According to transition-state theory on rev-vdW-DF2//r2SCAN+rVV10, the reaction Ru(C6H6)(chd) → Ru(C6H6)* + chd (Ru(C6H6)(chd) = (benzene)(1,3-cyclohexadiene)ruthenium) on amorphous Si3N4 with 4.3 NH2 and 4.3 NH per nm² (1.16 nm² cell, gas at 10 Pa) (remark: this method missed its lab check on sticking probabilities; a lower path may exist; an upper limit; from a constrained structure, not a true saddle; its edge-sharing tetrahedra may be unusually reactive; one patch of a glass that a learned potential made; the slab has a lower form; with estimated vibrations) has a log10 of the net rate per site in s⁻¹, ignoring competing reactions (150 °C) of -22.7, a log10 of the net rate per site in s⁻¹, ignoring competing reactions (250 °C) of -18.5, a log10 of the net rate per site in s⁻¹, ignoring competing reactions (350 °C) of -15.6 and a log10 of the net rate per site in s⁻¹, ignoring competing reactions (450 °C) of -13.6.
According to r2SCAN+rVV10, Mg and Ge co-doped wurtzite GaN (25% and 25% of cation sites, respectively) (σ = 0, single SQS configuration, Ga24Mg12Ge12N48) has a density of 5.257 g/cm³, an effective polar phonon frequency (perpendicular to c) of 541 cm-1 and an effective polar phonon frequency (along c) of 522 cm-1.